Simulation summary

Within DFT (r2SCAN), Y/Nb co-substituted HfO2 (monoclinic, P21/c) with cation fractions of 6.25% and 6.25%, respectively (lattice-matched to the polar phase's (001) plane under 0% biaxial strain, own minimum-energy orientation, cation disorder from a single Hf28Y2Nb2O64 SQS) (remark: not checked against measurements) is found to have a mean static permittivity (at fixed strain) of 18.8, a static permittivity normal to the film (at fixed strain, with its long axis along the film's normal and its twofold axis in the film's plane) of 15.6, a mean optical permittivity of 4.65, a lowest principal static permittivity (at fixed strain) of 15.2, a middle principal static permittivity (at fixed strain) of 20.4 and a highest principal static permittivity (at fixed strain) of 20.7. Within DFT-PBEsol, a (111)-stacked superlattice of perovskite-structured SrTiO3 and CaTiO3 (2 and 2 cation planes in turn, stress-free, space group P1, pseudocubic axes a ≤ b ≤ c, single domain at 0 K and fixed strain) (remark: the same calculation in r2SCAN+rVV10 missed its lab check; a very soft mode makes the permittivity uncertain normal to the layers; functionals disagree over twofold along one direction; functionals disagree on whether it's polar; the cell is polar, so this may be a frozen ferroelectric's response; omits the quantum motion that keeps real SrTiO3 non-polar) is found to have a mean static permittivity of 760, a static permittivity normal to the layers of 650, a static permittivity along a of 1390, a static permittivity along b of 454 and a static permittivity along c of 424. monoclinic P21/c HfO2 with 6.25% cation-site Sr doping and 3.12% of O sites vacant for charge compensation (σ = 0, single SQS configuration, Hf30Sr2O62) was studied in DFT (LDA), where its mean static permittivity (at fixed strain) equals 18.4, its lowest principal static permittivity (at fixed strain) equals 15.0, its middle principal static permittivity (at fixed strain) equals 18.7 and its highest principal static permittivity (at fixed strain) equals 21.6. SrZrO3 in its perovskite form ((111)-oriented single-domain P21/c film, misfit strain um = +2%, pseudocubic axes ordered a ≤ b ≤ c, 0 K, fixed-strain boundary conditions) was studied in DFT-PBEsol (remark: not checked against measurements), where its mean static permittivity equals 43.4, its static permittivity normal to the film equals 38.5, its static permittivity along a equals 40.7, its static permittivity along b equals 40.7 and its static permittivity along c equals 48.8. polar orthorhombic (Pca21) ZrO2 with K on 6.25% of the cation sites and compensating vacancies on 4.69% of the O sites (stress-free, one quasi-random Zr30K2O61 cell) was studied in r2SCAN+rVV10 (remark: a more distorted form of the stress-free polar phase is lower), where its mean static permittivity (at fixed strain) equals 24.3, its static permittivity along the long axis a (at fixed strain) equals 21.5, its static permittivity along b (at fixed strain) equals 24.8 and its static permittivity along the polar axis c (at fixed strain) equals 26.5. Within r2SCAN+rVV10 with PBEsol's Born charges and ε∞, rutile TiO2 with 1 Ti replaced by Sc and 1 O by Cl in a supercell of 8 formula units (most stable configuration found, fully relaxed cell, monoclinic Cm, parent rutile axes with a ≤ b, monodomain, constant strain, T = 0 K) (remark: this method missed its lab check; the cell is polar, so this may be a frozen ferroelectric's response; undoped rutile TiO2 comes out much too soft) is found to have a mean static permittivity of 88.2, a static permittivity along a of 113, a static permittivity along b of 95.0 and a static permittivity along c of 56.4. Within DFT (LDA), anatase TiO2 with 1 La for Ti and 1 interstitial H in 8 formula units (lowest arrangement found, stress-free, space group P1, the ideal anatase cell's axes a ≤ b, single domain at 0 K and fixed strain) (remark: the same calculation in r2SCAN+rVV10 missed its lab check; the cell is polar, so this may be a frozen ferroelectric's response) is found to have a mean static permittivity of 31.5, a static permittivity along a of 37.8, a static permittivity along b of 30.6 and a static permittivity along c of 26.0. Within DFT (LDA), tetragonal (P42/nmc) Hf0.5Zr0.5O2 co-doped with 12.5 at.% Sc and 12.5 at.% Nb (cation basis) (σ = 0, single SQS configuration, Hf12Zr12Sc4Nb4O64) (remark: the same calculation in r2SCAN+rVV10 missed its lab check) is found to have a mean static permittivity (at fixed strain) of 43.9, a lowest principal static permittivity (at fixed strain) of 21.0, a middle principal static permittivity (at fixed strain) of 52.0 and a highest principal static permittivity (at fixed strain) of 58.6. charge-compensated Er-doped tetragonal ZrO2 (P42/nmc) with Er on 6.25% of cation sites and vacancies on 1.56% of O sites (lattice-matched to the polar phase's (111) plane under -2% biaxial strain, own minimum-energy orientation, cation disorder from a single Zr30Er2O63 SQS) was studied in DFT-PBEsol (remark: the same calculation in r2SCAN+rVV10 missed its lab check), where its mean static permittivity (at fixed strain) equals 38.0, its static permittivity normal to the film (at fixed strain, with its fourfold axis at about 55° to the film's normal) equals 44.7, its lowest principal static permittivity (at fixed strain) equals 21.9, its middle principal static permittivity (at fixed strain) equals 37.8 and its highest principal static permittivity (at fixed strain) equals 54.3. Within DFT-PBEsol, rutile TiO2 with 2 Ti replaced by La and 2 O by Cl in a supercell of 8 formula units (configuration: lowest energy found, geometry: stress-free, space group: P1, axes: ideal rutile with a ≤ b, single domain, 0 K, fixed strain) (remark: the same calculation in r2SCAN+rVV10 missed its lab check; the rutile cell is probably only metastable; the rutile cell is partly reconstructed; undoped rutile TiO2 comes out much too soft) is found to have a mean static permittivity of 27.7, a static permittivity along a of 29.7, a static permittivity along b of 29.6 and a static permittivity along c of 23.7. Within DFT (LDA), Y–Gd co-doped polar o-phase HfO2 (Pca2_1) with Y on 6.25% and Gd on 6.25% of cation sites, compensated by vacancies on 3.12% of O sites (σ = 0, single SQS configuration, Hf28Y2Gd2O62) is found to have a mean static permittivity (at fixed strain) of 22.8, a static permittivity along the long axis a (at fixed strain) of 19.9, a static permittivity along b (at fixed strain) of 22.9 and a static permittivity along the polar axis c (at fixed strain) of 25.7. monoclinic (P21/c) ZrO2 with N on 3.12% of the anion sites and F on 3.12% of the anion sites (stress-free, Zr32O60N2F2 cell) was studied in DFT (r2SCAN), where its mean static permittivity (at fixed strain) equals 19.9, its lowest principal static permittivity (at fixed strain) equals 16.8, its middle principal static permittivity (at fixed strain) equals 21.0 and its highest principal static permittivity (at fixed strain) equals 21.9. Within r2SCAN+rVV10, polar orthorhombic (Pca21) ZrO2 with Al on 6.25% of the cation sites and compensating vacancies on 1.56% of the O sites (film orientation (001), -2% biaxial strain, Zr30Al2O63 simulation cell, one quasi-random structure) (remark: not checked against measurements) is found to have a mean static permittivity (at fixed strain) of 26.5, a static permittivity normal to the film (at fixed strain) of 34.0, a mean optical permittivity of 4.96, a static permittivity along the long axis a (at fixed strain) of 20.4, a static permittivity along b (at fixed strain) of 25.0 and a static permittivity along the polar axis c (at fixed strain) of 34.0. charge-compensated In-doped tetragonal ZrO2 (P42/nmc) with In on 6.25% of cation sites and vacancies on 1.56% of O sites (σ = 0, single SQS configuration, Zr30In2O63) was studied in DFT (r2SCAN) (remark: the same calculation in r2SCAN+rVV10 missed its lab check), where its mean static permittivity (at fixed strain) equals 54.1, its lowest principal static permittivity (at fixed strain) equals 19.1, its middle principal static permittivity (at fixed strain) equals 68.1 and its highest principal static permittivity (at fixed strain) equals 75.1. charge-compensated La-doped tetragonal Hf0.5Zr0.5O2 (P42/nmc) with La on 6.25% of cation sites and vacancies on 1.56% of O sites (lattice-matched to the polar phase's (111) plane under -3% biaxial strain, own minimum-energy orientation, cation disorder from a single Hf15Zr15La2O63 SQS) was studied in DFT-PBEsol (remark: the same calculation in r2SCAN+rVV10 missed its lab check; the tetragonal cell is distorted, and is tetragonal only on average; functionals disagree widely), where its mean static permittivity (at fixed strain) equals 25.4, its static permittivity normal to the film (at fixed strain, with its fourfold axis at about 55° to the film's normal) equals 24.7, its lowest principal static permittivity (at fixed strain) equals 18.8, its middle principal static permittivity (at fixed strain) equals 27.9 and its highest principal static permittivity (at fixed strain) equals 29.3. Pca2₁ HfO2 ((011) epitaxial film, in-plane biaxial strain +3%) was studied in r2SCAN+rVV10 (remark: not checked against measurements), where its mean static permittivity (at fixed strain) equals 25.0, its static permittivity normal to the film (at fixed strain) equals 24.3, its mean optical permittivity equals 4.70, its static permittivity along the long axis a (at fixed strain) equals 20.6, its static permittivity along b (at fixed strain) equals 26.9 and its static permittivity along the polar axis c (at fixed strain) equals 27.5. Within r2SCAN+rVV10, monoclinic P21/c Hf0.5Zr0.5O2 with 6.25% cation-site Ba doping and 3.12% of O sites vacant for charge compensation (lattice-matched to the polar phase's (111) plane under -2% biaxial strain, own minimum-energy orientation, cation disorder from a single Hf15Zr15Ba2O62 SQS) (remark: not checked against measurements) is found to have a mean static permittivity (at fixed strain) of 19.9, a static permittivity normal to the film (at fixed strain, with its long axis at about 55° to the film's normal, its twofold axis at about 55° to the film's normal and the normal within its acute angle) of 19.7, a mean optical permittivity of 4.73, a lowest principal static permittivity (at fixed strain) of 15.8, a middle principal static permittivity (at fixed strain) of 20.7 and a highest principal static permittivity (at fixed strain) of 23.4. Within DFT (r2SCAN), charge-compensated La-doped tetragonal ZrO2 (P42/nmc) with La on 12.5% of cation sites and vacancies on 3.12% of O sites (lattice-matched to the polar phase's (111) plane under -2% biaxial strain, own minimum-energy orientation, cation disorder from a single Zr28La4O62 SQS) (remark: the same calculation in r2SCAN+rVV10 missed its lab check; the tetragonal cell is distorted, and is tetragonal only on average) is found to have a mean static permittivity (at fixed strain) of 35.5, a static permittivity normal to the film (at fixed strain, with its fourfold axis at about 55° to the film's normal) of 42.4, a lowest principal static permittivity (at fixed strain) of 22.8, a middle principal static permittivity (at fixed strain) of 32.5 and a highest principal static permittivity (at fixed strain) of 51.1. Within r2SCAN+rVV10, monoclinic (P21/c) HfO2 with Zr on 50% of the cation sites, with the dopants filling adjacent cation planes in turn, normal to the polar phase's c axis (stress-free, Hf16Zr16O64 cell) is found to have a mean static permittivity (at fixed strain) of 18.5, a lowest principal static permittivity (at fixed strain) of 15.1, a middle principal static permittivity (at fixed strain) of 19.3 and a highest principal static permittivity (at fixed strain) of 21.1. Sn-doped monoclinic HfO2 (P21/c) with 6.25% of cation sites substituted (σ = 0, single SQS configuration, Hf30Sn2O64) was studied in DFT (LDA), where its mean static permittivity (at fixed strain) equals 17.3, its lowest principal static permittivity (at fixed strain) equals 14.2, its middle principal static permittivity (at fixed strain) equals 17.9 and its highest principal static permittivity (at fixed strain) equals 19.8. Within r2SCAN+rVV10, charge-compensated Ba-doped tetragonal Hf0.5Zr0.5O2 (P42/nmc) with Ba on 3.12% of cation sites and vacancies on 1.56% of O sites (lattice-matched to the polar phase's (111) plane under -3% biaxial strain, own minimum-energy orientation, cation disorder from a single Zr16Hf15BaO63 SQS) (remark: this method missed its lab check; the tetragonal cell is distorted, and is tetragonal only on average) is found to have a mean static permittivity (at fixed strain) of 28.9, a static permittivity normal to the film (at fixed strain, with its fourfold axis at about 55° to the film's normal) of 34.5, a lowest principal static permittivity (at fixed strain) of 17.4, a middle principal static permittivity (at fixed strain) of 28.7 and a highest principal static permittivity (at fixed strain) of 40.7. Within r2SCAN+rVV10, Sc/Nb co-substituted HfO2 (monoclinic, P21/c) with cation fractions of 3.12% and 3.12%, respectively (σ = 0, single SQS configuration, Hf30ScNbO64) is found to have a mean static permittivity (at fixed strain) of 17.7, a lowest principal static permittivity (at fixed strain) of 14.4, a middle principal static permittivity (at fixed strain) of 18.5 and a highest principal static permittivity (at fixed strain) of 20.3. Within hybrid DFT (HSE06), polar orthorhombic (Pca21) Hf0.5Zr0.5O2 with Sc on 6.25% of the cation sites, compensating vacancies on 1.56% of the O sites and uncompensated vacancies on 1.56% of the O sites (stress-free, one quasi-random Hf15Zr15Sc2O62 cell) (remark: not checked against measurements) is found to have a mean static permittivity (at fixed strain) of 22.6, a mean optical permittivity of 4.67, a static permittivity along the long axis a (at fixed strain) of 19.7, a static permittivity along b (at fixed strain) of 23.6 and a static permittivity along the polar axis c (at fixed strain) of 24.4. Within DFT-PBEsol, Al–Sc co-doped polar o-phase HfO2 (Pca2_1) with Al on 6.25% and Sc on 6.25% of cation sites, compensated by vacancies on 3.12% of O sites (σ = 0, single SQS configuration, Hf28Al2Sc2O62) is found to have a mean static permittivity (at fixed strain) of 35.9, a static permittivity along the long axis a (at fixed strain) of 20.8, a static permittivity along b (at fixed strain) of 32.0 and a static permittivity along the polar axis c (at fixed strain) of 54.7. tetragonal (P42/nmc) Hf0.5Zr0.5O2 with Be on 3.12% of the cation sites and compensating vacancies on 1.56% of the O sites (clamped to the polar phase's (001) plane at +2% biaxial strain, in its own lowest orientation, one quasi-random Zr16Hf15BeO63 cell) was studied in DFT-PBEsol (remark: the same calculation in r2SCAN+rVV10 missed its lab check; the tetragonal cell is distorted, and is tetragonal only on average; functionals disagree widely), where its mean static permittivity (at fixed strain) equals 18.5, its static permittivity normal to the film (at fixed strain, with its fourfold axis in the film's plane) equals 19.6, its lowest principal static permittivity (at fixed strain) equals 14.6, its middle principal static permittivity (at fixed strain) equals 20.0 and its highest principal static permittivity (at fixed strain) equals 20.9. Ga/Ta co-substituted Hf0.5Zr0.5O2 (monoclinic, P21/c) with cation fractions of 3.12% and 3.12%, respectively (σ = 0, single SQS configuration, Hf15Zr15GaTaO64) was studied in DFT-PBEsol, where its mean static permittivity (at fixed strain) equals 19.8, its lowest principal static permittivity (at fixed strain) equals 16.3, its middle principal static permittivity (at fixed strain) equals 20.5 and its highest principal static permittivity (at fixed strain) equals 22.5. Within hybrid DFT (HSE06), tetragonal (P42/nmc) HfO2 co-doped with 9.38 at.% Sc and 9.38 at.% P (cation basis) (σ = 0, single SQS configuration, Hf26Sc3P3O64) (remark: the same calculation in r2SCAN+rVV10 missed its lab check; the tetragonal cell is distorted, and is tetragonal only on average; the cell is held, and may deform if free) is found to have a mean static permittivity (at fixed strain) of 32.1, a lowest principal static permittivity (at fixed strain) of 22.6, a middle principal static permittivity (at fixed strain) of 32.6 and a highest principal static permittivity (at fixed strain) of 40.9. Within hybrid DFT (HSE06), Sn-doped, O-deficient polar orthorhombic Pca2_1 HfO2 with Sn on 6.25% of cation sites and uncompensated vacancies on 3.12% of O sites (σ = 0, single SQS configuration, Hf30Sn2O62) (remark: not checked against measurements) is found to have a mean static permittivity (at fixed strain) of 21.9, a mean optical permittivity of 4.58, a static permittivity along the long axis a (at fixed strain) of 19.9, a static permittivity along b (at fixed strain) of 23.1 and a static permittivity along the polar axis c (at fixed strain) of 22.9. rutile-type TiO2 with 2 substitutional Sc on the Ti sublattice and 2 interstitial Li per 8-formula-unit cell (configuration: lowest energy found, geometry: stress-free, space group: C2, axes: ideal rutile with a ≤ b, single domain, 0 K, fixed strain) was studied in DFT (LDA) (remark: the same calculation in r2SCAN+rVV10 missed its lab check; the cell is polar, so this may be a frozen ferroelectric's response; undoped rutile TiO2 comes out much too soft), where its mean static permittivity equals 55.0, its static permittivity along a equals 38.6, its static permittivity along b equals 46.2 and its static permittivity along c equals 80.3. Within DFT (LDA), perovskite KTaO3 ((001) film at +1% biaxial strain, space group Amm2, pseudocubic axes a ≤ b, single domain at 0 K and fixed strain) (remark: the same calculation in r2SCAN+rVV10 missed its lab check; the cell is polar, so this may be a frozen ferroelectric's response; the soft mode is very sensitive to the pseudopotentials) is found to have a mean static permittivity of 221, a static permittivity normal to the film of 79.4, a static permittivity along a of 286, a static permittivity along b of 297 and a static permittivity along c of 79.4. Within DFT-PBEsol, polar orthorhombic (Pca21) Hf0.5Zr0.5O2 with Pb on 9.38% of the cation sites and compensating vacancies on 4.69% of the O sites (stress-free, one quasi-random Zr15Hf14Pb3O61 cell) is found to have a mean static permittivity (at fixed strain) of 27.2, a static permittivity along the long axis a (at fixed strain) of 23.7, a static permittivity along b (at fixed strain) of 26.4 and a static permittivity along the polar axis c (at fixed strain) of 31.6. monoclinic (P21/c) ZrO2 with B on 12.5% of the cation sites and compensating vacancies on 3.12% of the O sites (stress-free, one quasi-random Zr28B4O62 cell) was studied in DFT-PBEsol, where its mean static permittivity (at fixed strain) equals 18.2, its lowest principal static permittivity (at fixed strain) equals 15.9, its middle principal static permittivity (at fixed strain) equals 18.8 and its highest principal static permittivity (at fixed strain) equals 19.9.